First-principles data

| Formula | Symmetry | Method | Remark | Result |
|---|---|---|---|---|
| La3Ti3O8Se2 | P21/m | r2SCAN+U | - | effective hole mass parallel to b 12 m0 |
| VFeSi | Pnma | DFT-r2SCAN | - | shortest Fe–Si distance 2.30 angstrom; shortest V–Si distance 2.48 angstrom |
| CsNpTiS4 | P-1 | r2SCAN+rVV10 | - | calculated E_gap 1.38 eV |
| Y2CBr2 | P-3m1 | r2SCAN+rVV10 | - | heat of formation -1.56 eV/atom |
| CrCo2Pd9 | P4/mmm | DFT-r2SCAN | metallic, and in good metals electrons carry most of the heat | B/G 3.07; longitudinal sound velocity v_L 4.78 km s⁻¹; shear sound velocity 2.28 km s⁻¹; average sound velocity 2.56 km s⁻¹; Debye characteristic temperature 314 K; minimum phonon thermal conductivity 0.88 W m-1 K-1 |
| Cu6NiGeS8 | F-43m | DFT-HSE06 | - | calculated band gap in one spin channel 0.51 eV |
| TlTiHF6 | P1 | DFT-r2SCAN | - | n(Tl 6s) per atom summed over filled states 1.9; normalized first moment of the occupied Tl 6s projected density of states about the VBM -1.03 eV; n(Tl 6p) per atom summed over filled states 0.3; normalized first moment of the occupied Tl 6p projected density of states about the VBM -3.26 eV; n(Ti 3d) per atom summed over filled states 1.8; normalized first moment of the occupied Ti 3d projected density of states about the VBM -3.87 eV |
| HfTa2Ru | Immm | DFT-r2SCAN | - | bulk modulus B 204 GPa |
| Ti2NbSi | Cmcm | DFT-r2SCAN | - | interband ε_2 at 0.5 eV 68; interband ε_2 at 0.75 eV 54; interband ε_2 at 1 eV 33; interband ε_2 at 1.25 eV 33; interband ε_2 at 1.5 eV 29; interband ε_2 at 2 eV 24 |
| CrSn2V3(PO4)6 | P1 | r2SCAN+U | - | G 45.8 GPa; Young's modulus E 107 GPa; transverse contraction ratio 0.17; ρ_calc 3.68 g/cm^3; K 52.8 GPa; universal anisotropy index (5G_V/G_R + K_V/K_R − 6) 0.49 |
| K3La2PaSe6 | C2/m | r2SCAN+rVV10 | - | size of the spin moment per protactinium atom with spin-orbit interaction included 1.14 Bohr magnetons |
| C3H6N10O | P21/c | r2SCAN+rVV10 | - | electron effective mass 9.30 m0 |